{"compound": "BaPdAs2", "space_group": "Cmcm", "method": "DFT-PBEsol", "remark": "without LO-TO splitting", "highest phonon wavenumber at q = 0 (without LO–TO splitting) [cm^-1]": 207}
{"compound": "MgLa2HfO6", "space_group": "R3", "method": "DFT-PBEsol", "remark": "without LO-TO splitting", "highest phonon wavenumber at q = 0 (without LO–TO splitting) [cm^-1]": 703}
{"compound": "ZrAl2B6", "space_group": "R-3m", "method": "DFT (LDA)", "heat of formation [eV/atom]": -0.31}
{"compound": "SrCoO6Br", "space_group": "P312", "system": "+1% uniaxial strain along [0001]", "method": "DFT-PBEsol", "remark": "doubtful", "ε(0)": 13.3}
{"compound": "Sc2ZrIn", "space_group": "P4/mmm", "system": "(001)-plane biaxial strain: +2%", "method": "DFT-PBEsol", "mean density of states in a window of roughly ±0.2 eV centred on E_F [states/eV per atom]": 0.986, "⟨v_F⟩ [10⁵ m/s]": 2.984, "E_strained − E_unstrained [meV/atom]": 2.896, "average in-plane normal stress (+ tensile, − compressive) [GPa]": 1.239}
{"compound": "YAl2", "space_group": "P6/mmm", "system": "+2% biaxial strain in the (0001) plane", "method": "DFT-HSE06", "remark": "without LO-TO splitting", "highest phonon wavenumber at q = 0 (without LO–TO splitting) [cm^-1]": 334}
{"compound": "Mn2STe", "space_group": "Pmn21", "system": "at 1.5 GPa", "method": "optB88-vdW", "magnetic moment [μB/atom]": 2.43}
{"compound": "InAlO3", "space_group": "R3m", "method": "PET-OMAD-S (machine-learned potential)", "remark": "without LO-TO splitting", "highest phonon wavenumber at q = 0 (without LO–TO splitting) [cm^-1]": 640}
{"compound": "YNiHgGe2", "space_group": "I-4m2", "system": "+2.25% equibiaxial strain in (001), other strain components zero", "method": "WC", "mean density of states in a window of roughly ±0.2 eV centred on E_F [states/eV per atom]": 0.287}
{"compound": "MoPt2-type VPt2", "space_group": "Immm", "system": "(001)-plane biaxial strain: +2%", "method": "MEAM (force field)", "E_strained − E_unstrained [meV/atom]": 14.60, "average in-plane normal stress (+ tensile, − compressive) [GPa]": 8.168}
{"compound": "PtB", "space_group": "Pnma", "method": "DFT-PBEsol", "crystal density [g/cm³]": 15.05, "average nearest-neighbor distance ⟨d_NN⟩ [Å]": 2.011, "lattice parameter along the a axis [Å]": 5.912, "b-axis length [Å]": 3.036, "c [Å]": 5.063, "average distance from the Pt site to its 7 nearest neighbors [Å]": 2.460, "measured": "PtB (P63/mmc): density = 17.253 g/cm³ (X-ray)"}
{"compound": "Mg2ZrCu", "space_group": "P4/mmm", "method": "mBEEF", "mean atomic volume [Å³ per atom]": 18.5}
{"compound": "ZnMoN2", "space_group": "P63/mmc", "method": "PET-MAD-S 1.6+D3(BJ) (machine-learned potential)", "G_VRH [GPa]": 135.1, "Young's modulus (Voigt–Reuss–Hill average) [GPa]": 350.2, "second-order elastic constant C11 [GPa]": 566.4, "second-order elastic constant C12 [GPa]": 181.8, "second-order elastic constant C13 [GPa]": 148.3, "second-order elastic constant C33 [GPa]": 503.2}
{"compound": "PtRh2", "space_group": "Cmcm", "method": "HISS", "computed E_gap [eV]": 0.00}
{"compound": "Ca4NAsTe", "space_group": "Cmcm", "method": "DFT-PBEsol", "remark": "doubtful", "relative permittivity ε_r (electronic contribution, averaged over directions)": 8.345, "orientationally averaged refractive index in the long-wavelength limit": 2.889}
{"compound": "Sr3Ca3Ga4As8", "space_group": "C2", "method": "DFT-PBEsol", "bulk elastic modulus [GPa]": 49}
{"compound": "AuAgCl6", "space_group": "R-3", "system": "(0001)-plane biaxial strain: -0.5%", "method": "N12", "lowest q = 0 optical phonon frequency ν_opt (minus sign if imaginary) [cm^-1]": 67.97}
{"compound": "TiCoNiAl", "space_group": "F-43m", "method": "EAM (force field)", "lowest q = 0 optical phonon frequency ν_opt (minus sign if imaginary) [cm^-1]": 170.4}
{"compound": "BaTiRuAs2", "space_group": "I-4m2", "method": "DFT-r2SCAN", "phonon-limited in-plane resistivity ρ_ab at 300 K [μΩ·cm]": 38.57, "phonon resistivity ρ_ph parallel to c at T = 300 K [μΩ·cm]": 157.5, "total EPC strength λ": 0.587, "electron mean free path (EMFP) at 300 K [nm]": 5.322}
{"compound": "Ti2Ge", "space_group": "P-62m", "method": "DFT-r2SCAN", "room-temperature resistivity [μΩ·cm]": 36.4}
{"compound": "Cu2MnZrSe4", "space_group": "Fmm2", "method": "DFT-HSE06", "mean atomic volume [Å³ per atom]": 24.3}
{"compound": "PtNiGe2", "space_group": "Pmc21", "method": "r²SCAN+rVV10", "mean atomic volume [Å³ per atom]": 14.7}
{"compound": "VIr3", "space_group": "Pm-3m", "system": "+3% axial strain in the [001] direction", "method": "DFT-HSE06", "remark": "doubtful", "E_strained − E_unstrained [meV/atom]": 17.34}
{"compound": "SrMgZn2H7F", "space_group": "Amm2", "method": "DFT-r2SCAN", "remark": "doubtful: the cell and its end members may not have kept one structure", "E_mix (ref. SrMgZn2F8 and SrMgZn2H8, both Cmmm) [meV/atom]": -10.58}